DFT results

Al2MoSe4 (space group P-1), no spin / r2SCAN+rVV10 / calculated density: 4.69 g/cm^3 / cohesive energy (E_coh): 4.28 eV/atom
MgMn4Ir2Pt5 (space group P4/mmm) / r2SCAN / calculated density: 15.24 g/cm^3 / cohesive energy (E_coh): 5.25 eV/atom / density of states at the Fermi level: 0.66 per eV per atom